Computed values

crystal  symmetry  system  functional  remark  result
trigonal CoNiRuSi6  #156  at a pressure of 15 GPa  GGA-PBE  -  a-axis lattice constant 3.759 angstrom; c-axis lattice parameter 9.416 angstrom; calculated density 5.580 g cm⁻³; mean distance to the closest neighbouring atom 2.280 angstrom; shortest Si nearest-neighbour distance 2.229 angstrom; maximum distance from Si to its first-shell neighbors 2.889 angstrom
alpha-disodium disulfide  -  -  GGA-PBE  -  shear modulus (VRH average) 12.82 GPa; polycrystalline Young's modulus (Hill) 33.19 GPa; elastic stiffness constant C11 50.28 GPa; elastic stiffness constant C12 19.64 GPa; elastic stiffness constant C13 10.62 GPa
CuPt-ordered In0.5Ga0.5Sb  -  -  DFT-LDA  -  V/N 30 A^3/atom
cubic LiMg  #221  in the unit cell of MgAg  GGA-PBE  -  incompressibility 36 GPa
TaNbV2O10  Pm  +0.5% biaxial strain in the (100) plane  WC  -  conduction-band effective mass 1.22 m0
monoclinic GeN8PbSi3Sn  #6  ε_biax = -2% in the (001) plane  GGA-PBE  -  elastic strain energy 7.915 meV atom⁻¹; direction-averaged in-plane stress σip (positive for tension) -4.978 GPa
alpha-PbO  P4/nmm  -  LDA (VWN)  -  conduction-band effective mass 0.31 m0
NbSTe  P63mc  -  GGA-PBEsol  -  calculated band gap Eg 0.0 eV
rhombohedral AuMnS2  #166  -  PW91  -  near-Fermi-level density of states (DOS, window half-width ≈ 0.4 eV) 0.376 states/eV per atom; maximum atom-resolved spin moment 1.890 Bohr magnetons
ordered Hf0.5Ti0.5S2  -  two-dimensional crystal  GGA-PBE  -  harmonic average of the effective mass of holes over crystal directions 0.200 m0
orthorhombic ordered Ga0.25Al0.75P0.25Sb0.25As0.5  #38  ε_biax = +2.4% in the (001) plane  GGA-PBE  -  maximum distance from Al to its first-shell neighbors 2.648 angstrom; strain component in the direction normal to (001) -2.272 %
tetragonal HfN3Nb2  #139  ε_biax = +1% in the (110) plane  r2SCAN meta-GGA  -  strain component in the direction normal to (110) -0.384 %
spinel MgO4Rh2  #227  uniaxial strain ∥ [001]: -2%  HSE06@PBE  doubtful: the step to a band edge, which was taken from another method's bands, may not hold here  calculated min. direct gap 2.865 eV
monoclinic ordered Zr0.5Ti0.5N  #8  -  LAK  doubtful: it includes the strain energy of another functional's geometry  configurational energy (C2/m ordering taken as zero) 4.563 meV atom⁻¹
HfTa2Fe  P4/mmm  -  DFT-LDA  -  a-axis lattice constant 3.035 angstrom; c-axis lattice parameter 7.014 angstrom; calculated density 15.33 g cm⁻³; mean distance to the closest neighbouring atom 2.693 angstrom
face-centered cubic iridium  -  ε_biax = +1.5% in the (111) plane  MEAM (force field)  -  elastic strain energy 15.28 meV atom⁻¹; direction-averaged in-plane stress σip (positive for tension) 11.07 GPa
orthorhombic O8Ru3Ti  #71  ε_biax = -0.8% in the (001) plane  r2SCAN meta-GGA  -  near-Fermi-level density of states (DOS, window half-width ≈ 0.4 eV) 0.612 states/eV per atom; elastic strain energy 2.788 meV atom⁻¹; direction-averaged in-plane stress σip (positive for tension) -5.147 GPa
wurtzite carborundum  -  ε_biax = +0.5% in the (0001) plane  DFT-LDA  -  elastic strain energy 0.982 meV atom⁻¹; direction-averaged in-plane stress σip (positive for tension) 3.066 GPa
Fe2Pt3Co3  P4mm  -  PET-OMat-S (machine-learned potential)  -  ΔHf -0.1 eV/atom
orthorhombic CoFe14Ni  #65  -  GGA-PBE  -  near-Fermi-level density of states (DOS, window half-width ≈ 0.4 eV) 0.817 states/eV per atom; spin polarisation of the electronic states near the Fermi level 0.54 %; maximum atom-resolved spin moment 2.538 Bohr magnetons
monoclinic Pt7Si8Zr  #6  -  MACE-MPA-0 (machine-learned potential)  without LO-TO splitting  maximum zone-center phonon frequency (no LO-TO splitting) 375 cm^-1
K3Sb2Cl9  P321  +3% biaxial strain in the (0001) plane, other dimensions held  GGA-PBEsol  -  conduction-band effective mass 0.95 m0
O2-type lithium cobalt dioxide  -  biaxially strained by -2.25% in the (0001) plane, cell otherwise fixed  GGA-PBEsol  -  mean distance to the closest neighbouring atom 1.921 angstrom; shortest Co nearest-neighbour distance 1.889 angstrom; maximum distance from Co to its first-shell neighbors 1.889 angstrom
rhombohedral ordered Mg0.5Zn0.5HfO3  #146  -  MACE-MPA-0+D3(BJ) (machine-learned potential)  -  V/N 12 A^3/atom
orthorhombic barium nickel tetrafluoride  #36  uniaxial strain ∥ [100]: -1.5%  vdW-DF  -  net spin moment 0.3 μ_B/atom
ordered SnPbPI0.5Br0.5  -  two-dimensional crystal  HSE06+D3(BJ)  doubtful  electron affinity (EA) 4.1 eV
tetragonal O2SnZn  #99  -  DFT-LDA  -  ΔHf -1.3 eV/atom
orthorhombic ordered BaZr0.5Ti0.5O3  #38  -  rev-vdW-DF2  doubtful  harmonic average of the effective mass of holes over crystal directions 1.312 m0
TaPtNi2Si4  Pm  -  GGA-PBEsol  -  Ta-site bond length averaged over the 13 nearest neighbours 2.894 angstrom
ordered In0.5Ga0.5S0.5Se0.5  -  two-dimensional crystal  HSE06 hybrid DFT  -  calculated band gap Eg 2.9 eV
cubic CdLu2S4  #227  -  PBE+D3(BJ)  doubtful: it includes the strain energy of another functional's geometry  ΔHf -1.8 eV/atom
rhombohedral ordered Cd0.5Zn0.5Te  #160  -  PET-OMat-S (machine-learned potential)  -  energy difference ΔE with respect to the P-4m2 phase 8.59 meV atom⁻¹